Computed values

Formula & Symmetry & System & experimental value & Theory & Result \\
\hline
CsNa2Fe2F7 & I4/mmm & - & - & r2SCAN & largest spin moment on one atom 3.670 μB \\
CsMn3As5O19 & Cm & - & - & r2SCAN & largest spin moment on one atom 2.910 μB \\
Ruddlesden–Popper K$_2$NiF$_4$ & - & +3% shear, axes [100] and [001] & unstrained K2NiF4 (K2NiF4 type, I4/mmm): ordered moment = 2 μB (for Ni) & PBE & largest spin moment on one atom 1.593 μB; energy relative to the unstrained cell 0.765 meV/atom; shear stress 0.522 GPa \\
intermetallic Mn$_4$Hg$_3$Pd & Im$\bar{3}$m & - & - & r2SCAN & largest spin moment on one atom 3.986 μB \\
V2RhO5 & Cmcm & - & - & r2SCAN & largest spin moment on one atom 1.590 μB \\
CrPCl & P3m1 & - & - & LDA & largest spin moment on one atom 2.481 μB \\
VCrCl$_6$ (vanadium chromium chloride) & - & ultrathin sheet, +0.5% in-plane uniaxial strain perpendicular to the shortest lattice vector & - & r2SCAN & largest spin moment on one atom 2.951 μB \\
MgCoF$_4$ (magnesium cobalt fluoride) & Cmmm & - & - & HSE06 & largest spin moment on one atom 2.784 μB \\